Computed values

* Mg2Zn (P-62m): DFT (r2SCAN) NN Mg–Zn separation 2.74 Å
* Zn2Fe(PO4)2 (P-1): r²SCAN+U opposite-spin valence band edge below the VBM 1.25 eV, opposite-spin CBM relative to the overall CBM 0.16 eV
* CaCu2Zn (P63/mmc): DFT (r2SCAN) volume-normalised absorption cross-section of a small spherical particle in water over 400–700 nm 35 μm²/μm³, volume-normalised absorption cross-section of a small spherical particle in water over 700–1350 nm 3.6 μm²/μm³
* MgV4O10 (P-1): hybrid DFT (HSE06) calculated minimum direct band gap 3.25 eV